{"compound": "gaseous P(OH)", "system": "name: hydroxophosphorus", "method": "binary-encounter-Bethe (BEB) theory on Hartree-Fock orbitals with an ωB97M-V threshold", "remark": "this method missed its lab check", "maximum total ionisation cross section by electron impact [Å²]": 5.23}
{"compound": "gaseous ScCl2(OtBu)", "system": "name: (tert-butoxo)dichloroscandium", "method": "binary-encounter-Bethe (BEB) theory on Hartree-Fock orbitals with an ωB97M-V threshold", "remark": "not checked against measurements", "maximum total ionisation cross section by electron impact [Å²]": 20.7, "electron energy at the ionization cross section maximum [eV]": 76}
{"compound": "gaseous Ru(CO)4(thf)", "system": "name: tetracarbonyl(tetrahydrofuran)ruthenium", "method": "binary-encounter-Bethe (BEB) theory on G0W0 levels//ωB97X-D3(BJ)", "remark": "not checked against measurements", "maximum total ionisation cross section by electron impact [Å²]": 30.9, "electron energy at the ionization cross section maximum [eV]": 84}